Computed values

Within vdW-DF2, SnCl4 adsorbed on bare Co(0001) (coverage 1.19 per nm², reacted: split into Sn (on Co) and 4 × Cl (on Co), 4 Sn-Cl bonds opened) is found to have a shortest adsorbate–surface Sn–Co distance of 2.62 angstrom.